First-principles data

crystal  space group  system  theory  remark  result
HfZrO4  Pc  N substituting for O (site 2 of 4), 12.5% N  r²SCAN  -  net magnetic moment of the simulation cell (spin only) 1 μB
ferroelectric LiO₃Ta  -  Hf_{Ta}, with 25% hafnium  PBE  -  net magnetic moment of the simulation cell (spin only) 0.997 μB; maximum spin magnetic moment on a single atom 0.182 μB
N₂S₂SiV₂  P-6m2, no. 187  O_{N} (3-fold site), at a (0001) biaxial strain of -2.4% (ordered structure's axes), site fraction 1/8  PBE  doubtful  net magnetic moment of the simulation cell (spin only) 0.015 μB; maximum spin magnetic moment on a single atom 0.002 μB
GeN₈Si₅  I-4, no. 82  Al_{Si} (site 2 of 2), 1/10 substitution  PBE  -  net magnetic moment of the simulation cell (spin only) 0.999 μB; maximum spin magnetic moment on a single atom 0.063 μB
AlBN₂  -  Ge_{B} in a sheet, 1/8 substitution  RPBE  -  net magnetic moment of the simulation cell (spin only) 1 μB; maximum spin magnetic moment on a single atom 0.165 μB
defect chalcopyrite CdGa₂Se₄  -  V_{Cd}×, biaxially strained by +3% in the (001) plane, cell of 35 atoms  r²SCAN  -  net magnetic moment of the simulation cell (spin only) 2 μB; maximum spin magnetic moment on a single atom 0.205 μB
Ge4SSe3  Pm  B substituting for Ge (site 3 of 4), 1 in 16  r2SCAN+rVV10  -  net magnetic moment of the simulation cell (spin only) 1 μB; maximum spin magnetic moment on a single atom 0.325 μB
Ba₂CuO₂Te  P4/mmm, no. 123  Fe_{Cu}, 1/4 substitution  PBE  -  net magnetic moment of the simulation cell (spin only) 3.683 μB; maximum spin magnetic moment on a single atom 2.744 μB
Mg₅O₆Zn  P2/m, no. 10  N_{O} (site 3 of 4), with 8.33% nitrogen  LDA  -  net magnetic moment of the simulation cell (spin only) 1 μB; maximum spin magnetic moment on a single atom 0.489 μB
AlN₅Sc₃Y  R3m, no. 160  C_{N} (site 1 of 5), 1/15 substitution  r2SCAN+D3(BJ)  doubtful: the moment doesn't fit the electron count, so bands are partly filled on this k-mesh  net magnetic moment of the simulation cell (spin only) 0.818 μB; maximum spin magnetic moment on a single atom 0.362 μB
AlInN₃Sc  P-3m1, no. 164  Ti_{Sc}, 1/8 substitution  PBEsol  doubtful  net magnetic moment of the simulation cell (spin only) 0.124 μB; maximum spin magnetic moment on a single atom 0.059 μB
Ba₂MnO₃  C2/c, no. 15  Oᵢ×, 24-atom supercell  PW91+U  not the ground state  net magnetic moment of the simulation cell (spin only) 18 μB; maximum spin magnetic moment on a single atom 4.452 μB